CuPt-type GaInP2, uniaxial strain ε = +1.5% along [0001]; GW (G0W0 from PBE); calculated minimum direct band gap: 1.391 eV; vs measured: unstrained Ga0.5In0.5P (CuPt-ordered, R3m): band gap = 1.85 eV (298 K, ordered alloy, smallest gap observed)